Computed values

We ran r2SCAN on a nearest-neighbor C(O)–C(O) pair in monoclinic HfO2 (space group P2_1/c, No. 14) (charge -2, at a 4-fold site of O and a 3-fold site of O, C1 symmetry, atom: the other of the defect's two C, with 1 C and 4 Hf as neighbours) and found that its Einstein wavenumber ν̃_E in the stiffest direction with the remaining atoms held fixed is 835 cm-1, its Einstein wavenumber along the intermediate principal axis (all other atoms fixed) is 742 cm-1 and its Einstein wavenumber along the softest principal axis (all other atoms fixed) is 413 cm-1.
When a free-standing (11-20) slab, 1.78 nm thick, of MoP (molybdenum phosphide) (space group P-6m2, No. 187) (11 monolayers, 300 K, transport along [1-100]) is calculated with r2SCAN (remark: not checked against measurements; magnetic here, unlike the bulk, perhaps spuriously; functionals differ widely on its moments), the ballistic Landauer conductance per width is 8.54 G₀/nm, the ballistic conductance per unit cross-sectional area is 0.372 ×10¹⁵ S/m², the (G_bal/A)/(G_bal/A)_bulk is 0.627, the conductivity relative to bulk at the same constant relaxation time is 0.422 and the majority-spin fraction of the ballistic conductance is 50 %.
When gaseous Sn(O)Me2⁻ (doublet, anion of: dimethyloxotin) is calculated with ωB97X-D3(BJ), the d(Sn–O) is 1.896 angstrom, the central atom–ligand distance d(Sn–C) is 2.210 angstrom, the carbon–tin–carbon angle is 99 deg and the angle between the Sn–C and Sn–O bonds is 111 deg.
When the gas-phase reaction [BeH2]2 → 2 BeH2 is calculated with ωB97M(2)//PBE0-D3(BJ) (remark: not checked against measurements), the enthalpy change of dissociation at 298 K is 126.8 kJ mol⁻¹.
When Fe diffusion via vacancies in Ru-Al compound RuAl (space group Pm-3m, No. 221) (Al-site substitutional–vacancy pair, vacancy also on the Al site) is calculated with PBEsol on r²SCAN geometries (remark: not checked against measurements; the vacancy wasn't relaxed in its final electronic state), the binding energy of the solute–vacancy pair (positive values mean binding) is -0.06 eV.
When the gas-phase ion-pair formation e⁻ + GaMe(SH) → Ga(SH)⁺ + CH3⁻ + e⁻ is calculated with PBE0-D3(BJ)//ωB97X-D3(BJ) (remark: not checked against measurements), the 0 K thermochemical limit for the reaction is 10.08 eV.
We ran r²SCAN+rVV10 on SiH(NMe2)3 adsorbed on a free monolayer of MoS2, with one top S in 16 missing (molecular adsorbate, areal density 0.72 nm⁻²) (remark: not checked against measurements; the gap nearly closes, so it's sensitive to the cell and method) and found that its Ead (negative values indicate attraction to the surface) is -0.67 eV.
When the Shockley partial of 30° character in CdTe (cadmium telluride) (space group F-43m, No. 216) (Burgers vector 1/6⟨112⟩, line along ⟨110⟩, glide plane (111), core structure: glide set, unreconstructed, dipole array with cores 22 Å apart) is calculated with r2SCAN (remark: not checked against measurements), the shortest Cd-Te bond length at the Cd core is 2.75 angstrom and the max. Cd-Te bond length, Cd core is 2.91 angstrom.
When randomly distributed Cl_N substitutional defects in Ta2N (tantalum nitride) (space group P-3m1, No. 164) (N-site fraction 18%, overall site fraction 6.1/100) is calculated with LDA on PBEsol geometries (remark: many defects may have changed form on relaxing; not fully relaxed), the N(EF) is 0.47 states/(eV atom).
We ran ωB97M-V//ωB97X-D3(BJ) on the gas-phase dissociation ZrCl3(StBu)⁻ → ZrCl2(StBu) + Cl⁻ (remark: not checked against measurements) and found that its energy change on dissociation at 0 K is 3.03 eV.
When rutile-type TiO2 with 1 Ge substituted for Ti per 8 formula units (coherent (110) epilayer on SnO2, space group P1, axes referred to the ideal rutile cell, a ≤ b) is calculated with PBEsol (remark: the same calculation in PBEsol on the r2SCAN+rVV10 structure missed its lab check; for one orientation of the dopants), the high-frequency dielectric constant along a is 6.36, the clamped-ion permittivity along the b axis is 6.32 and the ε∞ along c is 6.97.
When an O atom (bonded to 1 In, 1 Ga and 2 Zn at 1.86 to 2.13 Å) in amorphous mixed oxide of indium, gallium and zinc in the atomic proportions 4:2:3 (defect-free quenched configuration #6) is calculated with r²SCAN with semicore states (remark: such values missed their lab check; a learned potential made the glass; the sign means little, as η is near 1), the ¹⁷O C_Q is 2.50 MHz.
We ran RPBE on r²SCAN+rVV10 geometries on 1T-HfSe2 monolayer, free-standing, with adjacent upper-face and lower-face Se vacancies at minimum separation and one In atom (remark: not checked against measurements; may not be converged; the empty opening is metastable) and found that its penetration barrier through the sheet from the landing site is 1.22 eV.
We ran PBEsol on decohesion at a (0001) layer of cadmium atoms substituting for cobalt in Co (space group P6_3/mmc, No. 194) (Cd coverage 4.78 atoms nm⁻² or 1 per 4 primitive 1×1 cells, no net cell charge, cleavage through a 1.98 Å interlayer gap) and found that its maximum local magnetic moment at a rigid opening of 0.25 Å is 1.68 Bohr magnetons, its maximum local magnetic moment at a rigid opening of 0.45 Å is 1.71 Bohr magnetons, its maximum local magnetic moment at a rigid opening of 0.53 Å is 1.72 Bohr magnetons, its maximum local magnetic moment at a rigid opening of 0.65 Å is 1.74 Bohr magnetons, its maximum local magnetic moment at a rigid opening of 0.9 Å is 1.76 Bohr magnetons and its maximum local magnetic moment at a rigid opening of 1.4 Å is 1.77 Bohr magnetons.
We ran HSE06 on the Sb(Ti) defect in anatase O2Ti (space group I4_1/amd, No. 141) (most stable configuration of each charge state) (remark: an unsure charge correction; not checked against measurements) and found that its hydrostatic strain-induced shift in formation energy for charge state q = +1 at ΔV/V = +1.5%, with EF at the valence band maximum is -103 meV, its E_form(ε_biax = +2%) − E_form(ε_biax = 0), (001) plane, q = +1, EF = EV is -55 meV and its formation energy relative to the unstrained crystal at +1% strain under [100] uniaxial stress, charge +1, Fermi energy at the valence band edge is -10 meV.
When an In atom (bonded to 6 O at 2.05 to 2.39 Å) in amorphous mixed oxide of indium, gallium and zinc in the atomic proportions 1:2:1 (defect-free quenched configuration #3) is calculated with HSE06 on r²SCAN geometries (remark: such values missed their lab check, which had only other elements; a learned potential made the glass), the ¹¹⁵In quadrupolar coupling constant C_Q is -303 MHz.